Calculated properties

* InGaZnO₄ in the amorphous state, O atom (neighbours Zn at 1.99 Å (which has 4 O), In at 2.15 Å (4 O), In at 2.18 Å (5 O), In at 2.34 Å (6 O); 1.94 Å from the defect) at an O vacancy (charge +2; the missing O was bonded to 2 In and 2 Zn; nearest metals Zn at 2.0 Å, In at 2.2 Å, In at 2.5 Å, Zn at 2.6 Å and Ga at 3.1 Å): HSE06 on r2SCAN geometries (remark: such values missed their lab check; a learned potential made the glass; includes a lasting rearrangement of the glass) ¹⁷O NMR quadrupolar coupling parameter C_Q 3.09 MHz, ηQ 0.18